Compound  Space group  Functional  Remark  Result
TaIrB  Pnma, no. 62  r²SCAN  -  magnetic moment 0.00 μB per atom
PmUSn3  Cmmm, no. 65  r²SCAN  4f levels left out  computed band gap 0.00 eV
Ba2ZnSb2  Ibam, no. 72  r²SCAN+rVV10  -  computed band gap 0.55 eV
Cs23Ti12O35  Cm, no. 8  r²SCAN+U  -  formation energy -2.58 eV per atom